Relaxed structures from a DFT study of the reaction CH3CCCCH2* → CH3CC* + CH2C* on Al/Rh-terminated RhAl(110) precovered with 15.8 Al per nm²

They can include metastable forms and reference structures, such as a clean host or a free molecule. Learned potentials proposed many of the starting structures, and made any amorphous part.

A slab (Al48Rh32), relaxed in rev-vdW-DF2 with the first 32 atoms held:
80
Lattice="10.3569 0 0 -3.4523 9.7646 0 0 0 27.5" pbc="T T F"
Rh 0.863 1.221 6
Al 3.452 1.221 6
Rh 6.042 1.221 6
Al 8.631 1.221 6
Al 0 3.662 6
Rh 2.589 3.662 6
Al 5.178 3.662 6
Rh 7.768 3.662 6
Rh -0.863 6.103 6
Al 1.726 6.103 6
Rh 4.315 6.103 6
Al 6.905 6.103 6
Al -1.726 8.544 6
Rh 0.863 8.544 6
Al 3.452 8.544 6
Rh 6.042 8.544 6
Al 0 0 8.114
Rh 2.589 0 8.114
Al 5.178 0 8.114
Rh 7.768 0 8.114
Rh -0.863 2.441 8.114
Al 1.726 2.441 8.114
Rh 4.315 2.441 8.114
Al 6.905 2.441 8.114
Al -1.726 4.882 8.114
Rh 0.863 4.882 8.114
Al 3.452 4.882 8.114
Rh 6.042 4.882 8.114
Rh -2.589 7.324 8.114
Al 0 7.324 8.114
Rh 2.589 7.324 8.114
Al 5.179 7.324 8.114
Rh 0.864 1.22 10.215
Al 3.449 1.224 10.247
Rh 6.043 1.22 10.214
Al 8.627 1.223 10.247
Al -0.004 3.665 10.247
Rh 2.59 3.661 10.214
Al 5.174 3.665 10.247
Rh 7.769 3.661 10.215
Rh -0.862 6.102 10.215
Al 1.722 6.106 10.247
Rh 4.316 6.103 10.215
Al 6.901 6.106 10.247
Al -1.73 8.547 10.247
Rh 0.864 8.543 10.214
Al 3.448 8.547 10.247
Rh 6.043 8.543 10.214
Al 5.146 0.022 12.297
Al 10.325 0.023 12.297
Al 1.694 2.464 12.297
Al 6.873 2.464 12.298
Al 3.42 4.905 12.297
Al 8.598 4.905 12.298
Al -0.032 7.347 12.297
Al 5.146 7.346 12.297
Rh -0.856 2.437 12.416
Rh 4.322 2.436 12.415
Rh 0.87 4.877 12.415
Rh 6.048 4.878 12.415
Rh -2.583 7.318 12.414
Rh 2.595 7.319 12.416
Rh -0.857 9.76 12.415
Rh 4.323 9.76 12.415
Al 2.913 1.601 14.535
Al 8.092 1.603 14.535
Al -0.539 4.042 14.534
Al 4.64 4.044 14.534
Al 1.187 6.485 14.535
Al 6.365 6.483 14.534
Al -2.265 8.925 14.534
Al 2.913 8.925 14.535
Al 0.286 1.628 14.911
Al 5.465 1.628 14.906
Al 2.013 4.07 14.908
Al 7.191 4.07 14.914
Al -1.44 6.51 14.907
Al 3.738 6.511 14.909
Al 0.286 8.952 14.911
Al 5.465 8.952 14.907
